First-principles data

N-vacancy–2F complex near the interface of a SiO2 overlayer on GaN(1-100), at a depth of 0.5 Å in the GaN from interface 1
functional: DFT-r2SCAN
remark: one site in one model; includes a wider rearrangement of the stack; the carrier is trapped on other atoms nearby; its depth differs with its charge; not checked against measurements
binding energy relative to 2 free F atoms (positive if bound), Fermi level at the CBM of GaN: 10.23 eV

near-interface S vacancy complexed with 2 F atoms at a-Al2O3/monolayer MoS2, 1.5 Å from interface 1, on the MoS2 monolayer side
functional: HSE06+D3(BJ)
remark: one site in one model; includes a wider rearrangement of the stack; an unsure charge correction; its depth differs with its charge; not checked against measurements
Eb relative to 2 free F atoms (positive if bound), at fixed charge q = -2: 7.92 eV
binding energy (positive if bound) relative to 2 free F atoms (Fermi level at the CBM of monolayer MoS2): 7.92 eV